Computed values

B3LYP-D4/C-PCM run on third transition state for cleavage of the W–O bond in the WO3 cluster model WO2(OH)-OWO2OH by HF2⁻ in aqueous solution, 6 further explicit waters, etchant at 1 mol/L, a path on which the metal first binds the new group; at this point: W-O breaks finished: W-O bond distance (bond to the leaving group) = 3.114 angstrom, imaginary frequency magnitude = 36 cm^-1